DFT results

| formula | space group | system | functional | remark | result | measured |
|---|---|---|---|---|---|---|
| Al2CrNb3C2 | No. 156 | neutral vacancy on the C sublattice (next to 6 Nb), 32-atom host supercell, chemical potentials taken from the elemental phases | HSE06 | doubtful: it includes the strain energy of another functional's geometry | ΔE_f 2.46 eV | - |
| wurtzite zinc monoxide | No. 186 | Se-for-Zn substitution, 1/18 substitution | DD-r²SCANH | - | computed largest E_g near the Fermi energy 2.628 eV; computed HOMO-LUMO gap 2.628 eV | undoped ZnO (wurtzite, P63mc): band gap = 3.2 eV |